Calculated properties

Sc2Se2Te (Immm, orthorhombic), +1% biaxial strain parallel to (100) by HSE12 => theoretical min. direct gap 2.431 eV
AlCu2BSe4 (I-4, tetragonal) by GW (G0W0 from r²SCAN) => theoretical min. direct gap 2.278 eV
AlP (P42/mnm, tetragonal), uniaxially strained by +1.5% along [001] by HSE06 hybrid DFT => theoretical min. direct gap 2.353 eV; vs measured: unstrained AlP (phase not stated): smallest direct gap 3.62 eV (77 K)
CdAgAsS4 (I-4, tetragonal) by revPBE0 => theoretical min. direct gap 3.326 eV
6H-SiC, +3% biaxial strain parallel to (11-20) by HSE06 hybrid DFT => theoretical min. direct gap 3.928 eV; vs measured: unstrained SiC (3C, F-43m): smallest direct gap 6.0 eV (298 K)
Ga2AlP2Sb (Cm, monoclinic), -2% biaxial strain parallel to (100) by GW (G0W0 from HSE06) => theoretical min. direct gap 1.370 eV
Ga2InB2N5 (R3m, rhombohedral), at 1.5 GPa by r²SCAN+SOC => theoretical min. direct gap 1.355 eV
ZnRbSb (P63/mmc, hexagonal) by HLE17 => theoretical min. direct gap 0.667 eV